DFT results

| formula | symmetry | system | method | remark | result |
|---|---|---|---|---|---|
| SiSn(001) surface | Pmma | H-passivated thin film, t = 18.1 Å | MACE-MPA-0 (machine-learned potential) | - | surface energy referenced to the bulk and molecular H2 0.874 J m⁻² |
| Na4Cl3Br | Immm | neutral bromine vacancy defect, (100)-oriented, in-plane biaxial strain of -0.75%, supercell size 32 atoms | r²SCAN+rVV10 | - | total spin magnetic moment of the cell 1 Bohr magnetons; maximum local spin moment 0.013 Bohr magnetons |
| PtO | P42/mmc | (101) surface, 5.3 Å film | PET-OMat-S (machine-learned potential) | - | specific surface energy 0.68 J m⁻² |
| HfTiSi2O8 | I-4m2 | neutral titanium-on-silicon antisite (site 1 of 2), 36-atom simulation cell, with respect to the elemental phases | RPBE | doubtful: it includes the strain energy of another functional's geometry | energy of formation 0.24 eV |